## tetragonal LaSbO4 (I41/a)
DFT-r2SCAN results
nearest neighbours (Sb–O): 1.89 Å
nearest neighbours (La–O): 2.49 Å

## C22H27Cl2NPb (C2)
r²SCAN+rVV10 results
nearest neighbours (H–C): 1.08 Å
nearest neighbours (C–C): 1.39 Å
nearest neighbours (N–C): 1.49 Å
nearest neighbours (Pb–C): 2.22 Å
nearest neighbours (H–Cl): 2.54 Å

## K3VBr6 (R-3c)
r²SCAN+U+rVV10 results
nearest neighbours (V–Br): 2.57 Å
nearest neighbours (K–Br): 3.25 Å

## Cs2Ca2InCl7 (I4/mmm)
r²SCAN+rVV10 results
nearest neighbours (Ca–Cl): 2.66 Å
nearest neighbours (Cs–Cl): 3.41 Å
nearest neighbours (In–Cl): 3.67 Å

## orthorhombic Pt2RhS4 (Imma)
DFT-r2SCAN results
nearest neighbours (Pt–S): 2.32 Å
nearest neighbours (Rh–S): 2.37 Å

## triclinic C20H12ClNO4S (P-1)
r²SCAN+rVV10 results
nearest neighbours (C–H): 1.08 Å
nearest neighbours (C–O): 1.22 Å
nearest neighbours (C–C): 1.35 Å
nearest neighbours (C–N): 1.38 Å
nearest neighbours (C–Cl): 1.74 Å
nearest neighbours (C–S): 1.75 Å

## tetragonal Ca2Zn4GaGe3 (P-4m2)
DFT-r2SCAN results
nearest neighbours (Zn–Ge): 2.42 Å
nearest neighbours (Zn–Ga): 2.56 Å
nearest neighbours (Ca–Ge): 3.19 Å

## tetragonal BaSr5Mg4 (P4/mmm)
DFT-r2SCAN results
nearest neighbours (Sr–Mg): 3.63 Å
nearest neighbours (Ba–Ba): 4.22 Å